[r2SCAN+rVV10] (101) surface of α-cristobalite SiO2 with 4.9 Q³ silanols per nm², reaction O-GeCl3* + NH3 → O-GeCl2(NH2)* + HCl (co-reactant's ligand exchange; following O-H* + GeCl4 → O-GeCl3* + HCl; the grafted Ge is bonded to one O of the surface), 1.63 nm² supercell (remark: charges from the smooth valence density): net Bader charge of the reacting O at the TS = -1.44 e, net Bader charge of the reacting Ge at the TS = 2.15 e, net Bader charge of the reacting Cl at the TS = -0.67 e, net Bader charge of the reacting N at the TS = -1.38 e